Calculated properties

Li₂EuS₂ in P3̄m1 was studied in r²SCAN, with faces that a learned potential relaxed and DFT didn't, where its formation energy of a 5 nm particle, from slabs that a learned potential relaxed and DFT didn't equals -1.778 eV per atom.